Calculations on the reaction O-H* + Ru(tmm)(CO)3 → O-Ru(CO)3(tmm·H)* (Ru(tmm)(CO)3 = tricarbonyl(trimethylenemethane)ruthenium) at a full inhibitor layer of butyl(dimethylamino)dimethylsilane (bound by SiMe2(nBu)(NMe2) + H* → SiC6H15* + C2H7N; 2.1 per nm²) on amorphous SiO2 with 4.1 OH per nm² (1.45 nm² cell, gas at 10 Pa) with transition-state theory on r2SCAN+rVV10 (remark: not checked against measurements; from a constrained structure, not a true saddle; one patch of a glass that a learned potential made; the product can fall back, so it assumes a further step that takes 1 s; the slab has a lower form; with estimated vibrations) yield a log10 of the net rate per site in s⁻¹ at 150 °C, for this reaction in the absence of competing ones of -17.5, a log10 of the net rate per site in s⁻¹ at 250 °C, for this reaction in the absence of competing ones of -16.9 and a log10 of the net rate per site in s⁻¹ at 350 °C, for this reaction in the absence of competing ones of -16.5. With transition-state theory on r2SCAN+rVV10, we obtain for the reaction [C4H7O]* + Hf(OtBu)4 → OtBu* + [C4H7O]Hf(OtBu)3* (Hf(OtBu)4 = tetrakis(tert-butoxo)hafnium) at a full inhibitor layer of butanal (bound by butanal → C4H7O* + ½ H2; 4.0 per nm²) on bare W(110) (1.48 nm² cell, gas at 10 Pa) (remark: not checked against measurements; from a constrained structure, not a true saddle; the final products' energy is unknown; with estimated vibrations) a log10 of the net rate per site in s⁻¹ at 150 °C, for this reaction in the absence of competing ones of -51.3, a log10 of the net rate per site in s⁻¹ at 250 °C, for this reaction in the absence of competing ones of -42.9 and a log10 of the net rate per site in s⁻¹ at 350 °C, for this reaction in the absence of competing ones of -37.2. With transition-state theory on rev-vdW-DF2//r2SCAN+rVV10, we obtain for the reaction O-H* + RuCp2 → O-Ru(C5H5)* + CpH (RuCp2 = bis(cyclopentadienyl)ruthenium) on β-Si3N4(0001) with 6.0 OH and 6.0 NH per nm² (1.50 nm² cell, gas at 10 Pa) (remark: this method missed its lab check on sticking probabilities; the slab has a lower form) a log10 of the net rate per site in s⁻¹ at 150 °C, for this reaction in the absence of competing ones of -18.3, a log10 of the net rate per site in s⁻¹ at 250 °C, for this reaction in the absence of competing ones of -13.8, a log10 of the net rate per site in s⁻¹ at 350 °C, for this reaction in the absence of competing ones of -10.8 and a log10 of the net rate per site in s⁻¹ at 450 °C, for this reaction in the absence of competing ones of -8.8. With transition-state theory on r2SCAN+rVV10, we obtain for the reaction HfCp2Cl2 → C10H9Cl2Hf* + H* (by C-H scission; HfCp2Cl2 = dichlorobis(cyclopentadienyl)hafnium) at a full inhibitor layer of aniline (bound by aniline → C6H6N* + ½ H2; 1.9 per nm²) on pristine Ru(0001) (at a gas pressure of 10 Pa, in a 1.57 nm² simulation cell) (remark: not checked against measurements; assumes that the H is carried off; with estimated vibrations) a log10 of the net rate per site in s⁻¹ at 150 °C, for this reaction in the absence of competing ones of 4.1, a log10 of the net rate per site in s⁻¹ at 250 °C, for this reaction in the absence of competing ones of 4.0 and a log10 of the net rate per site in s⁻¹ at 350 °C, for this reaction in the absence of competing ones of 3.7.